DFT-r2SCAN run on beta-tin in I4₁/amd, no. 141 finished: density = 7.145 g/cm³, mean distance to the nearest neighbour = 3.045 Å, lattice constant a = 5.876 Å, lattice constant c = 3.196 Å, shortest distance from Sn to another atom = 3.045 Å [expt.: density = 7.31 g/cm³ (white, tetragonal, 298 K), a = 5.831, c = 3.182 Å (white tin, tetragonal)]
DFT-PBE run on Al2 La1 Lu1 O6 in R32, no. 155 finished: density = 7.182 g/cm³, mean distance to the nearest neighbour = 1.996 Å, lattice constant a = 5.350 Å, lattice constant c = 12.98 Å, mean distance from the Lu site to its 3 nearest neighbours = 2.239 Å